With DFT (r2SCAN), we obtain for Mg interstitial at a threading edge dislocation in GaN (space group P63mc, no. 186) (Burgers vector 1/3⟨11-20⟩, line along [0001], glide plane (1-100), core structure: 5/7 ring, one defect per 10.4 Å of line) (remark: not checked against measurements) a charge transition level ε(0/-1) at the dislocation core, relative to the bulk VBM of 1.85 eV.